Simulation summary

With r²SCAN+U, we obtain for SnV9O25 (space group P-1) a shear modulus of 36 GPa and a Young's modulus of 83 GPa.